## Fr3As2Cl9 in Pnma
r2SCAN results
electronic part of the relative permittivity (ε_el): 3.78

## RbBi5Nb4O18 in Cm
G0W0@r2SCAN results
calculated QP gap at the G0W0 level: 4.26 eV

## HfNb3C4 in Pm-3m
r2SCAN results
ΔH_f: -0.8 eV per atom

## La2BiO2 in I4/mmm
r2SCAN results
bulk modulus B_0: 64 GPa

## Sr3Zr2O7 in Fmm2, (010) face
r2SCAN results
surface energy: 0.9 J/m²

## La15Ni8O32 in Cm
r2SCAN+U results
cell volume per atom: 14 Å³ per atom

## Ba2Ga2O5 in Pbca, compare: mixture
PBEsol results
volume V from the PBE functional revised for solids (PBEsol): 15.59 Å³ per atom
PBEsol formation energy: -2.373 eV per atom

## Ti4GaC3 MAX phase
r2SCAN results
ΔH_f: -0.9 eV per atom

## Rb3Sn4 in I-43m
r2SCAN results
ΔH_f: -0.1 eV per atom

## ZnAl2GeN4 in Pmn21, (100) surface
r2SCAN results
surface energy: 2.2 J/m²

## paraelectric LiNbO3, (02-21) face
r2SCAN+rVV10 results
remark: perhaps lowered by a distortion
surface energy: 1.2 J/m²

## SrZnB2O5 in C2, (001) face
r2SCAN results
remark: may be polar
surface energy: 1.5 J/m²

## V2Cu in Immm, (011) face
r2SCAN results
work function: 3.6 eV

## AgZn2InTe4 in I-4, temperature: 300, carriers: electrons, doping: 19
r2SCAN results
electron drift mobility along the second-best axis at T = 300 K from AMSET: 1034 cm²/Vs
relative contribution of polar optical phonons to electron scattering in the pure crystal at 300 K: 98 %
inverse electron lifetime due to polar phonons in the impurity-free crystal at 300 K: 16.9 per ps
AMSET carrier mobility at an n-type doping level of 10¹⁹ cm⁻³ and T = 300 K: 654 cm²/Vs
σ (AMSET, n_e = 10¹⁹ cm⁻³, T = 300 K): 1048 S/cm
(S²σ)_max along the best-performing axis (n-type, T = 300 K, AMSET): 7.1 μW/(cm K²)

## Tl2Ba2CaCu2O8 in I4/mmm
r2SCAN, with faces that a learned potential relaxed and DFT didn't results
E_f (5 nm NP, from slabs relaxed by MLIP, not DFT): -1.566 eV per atom

## ThNF in R-3m
optB86b-vdW results
ΔH_f: -3.0 eV per atom

## Zr2Fe3Ge in P6_3/mmc
PBEsol results
bulk modulus B_0: 178 GPa

## RbNa2SbSe4 in I-42m
HSEsol results
cell volume per atom: 31 Å³ per atom

## ErAsSe in Pnma, neutral Se-site vacancy, Se-rich
r2SCAN results
E_f: 3.3 eV

## Ga3Re(NO2)4(NO3)16 in P1
HSE06 results
calculated smallest valence-to-conduction band separation at the same k-point: 1.62 eV

## Y(TeO3)F in P2_1/m, (110) face
r2SCAN results
surface energy: 0.7 J/m²

## Hf2ZrGe2 in P4/mbm
r2SCAN results
cell volume per atom: 19 Å³ per atom

## K2GeSe4 in P2_1/c, (210) face
r2SCAN+rVV10 results
surface energy: 0.3 J/m²

## AgC4N3 in Ima2
HSE06+D3 results
calculated E_gap: 4.8 eV

## Zn16AsSe15 in Cm
r2SCANh results
calculated E_gap: 0.0 eV

## alpha-GeSe in Pnma
r2SCAN+D4 results
shear modulus G: 20 GPa
Young's modulus of elasticity: 47 GPa

## TiPd3In in P4/mmm
r2SCAN results
bulk modulus B_0: 156 GPa

## AuAlS2 in I-42d
r2SCAN results
calculated density: 5.74 g/cc
decomposition energy ΔE_d (compound minus competing phases): 146 meV/atom
cohesive energy: 3.94 eV per atom

## MgNb2O6 in P-42_1m
HSE06 results
total magnetic moment per atom: 0.0 Bohr magnetons per atom

## La8Ti8Sb7AsO48 in P312
HSE06 results
calculated E_gap with SO coupling: 4.67 eV
calculated density: 5.48 g/cc
decomposition energy ΔE_d (compound minus competing phases): 11 meV/atom

## 1T-SiTe2, (10-11) face
r2SCAN+rVV10 results
work function: 5.3 eV

## CsK4Bi4 in C2/m, (001) surface
r2SCAN+rVV10 results
work function: 2.0 eV